{"compound": "ThWO7Te", "space_group": "P2_1/c, no. 14", "method": "r²SCAN shifted to the HSE06 gap", "long-wavelength refractive index": 2.15, "optical permittivity ε_opt": 4.64, "index of refraction at 589 nm": 2.21, "Δn(λ → ∞)": 0.084, "Δn at 589 nm": 0.093, "Abbe number (νd)": 29}